Computed values

Mg5InGa (Ima2, orthorhombic) by r2SCAN meta-GGA -> compression modulus 47 GPa
Sr2SbTe2F3 (P4/nmm, tetragonal) by rev-vdW-DF2 -> net spin moment 0.00 μ_B/atom
RbICl2 (P21/c, monoclinic) by DD-RSH-CAM with spin-orbit coupling -> calculated DD-RSH-CAM direct–fundamental gap difference Eg,dir − Eg 0.08 eV
Rb2AgAsCl6 (Fm-3m, cubic) by r2SCAN, averaged at 300 K -> mean hole effective mass mh* 0.449 m_e